Computed values

Within HSE06, Hf3SnO8 (space group P-43m) is found to have a calculated lowest direct band-gap energy E_dir of 5.873 eV.
intermetallic NiPdAu2Sn8 (space group No. 139) was studied in PBEsol, where its ΔH_f equals -0.23 eV per atom.
As measured, unstrained AlSb (zincblende, F-43m) has a band gap of 1.58 eV (300 K). Within HSE06, cubic AlSb (+2% uniaxial strain along [110]) is found to have a calculated E_g of 1.62 eV.
Within PBEsol, the scandium gallium aluminum nitride ScGaAlN3 (space group No. 44) is found to have a harmonic mean of the directional hole effective masses of 0.501 m₀, a Hill shear modulus of 138.3 GPa, an E_VRH of 345.0 GPa, a Poisson's ratio from the Hill-averaged bulk and shear moduli of 0.247 and a longitudinal sound speed in the polycrystalline material of 8.860 km/s.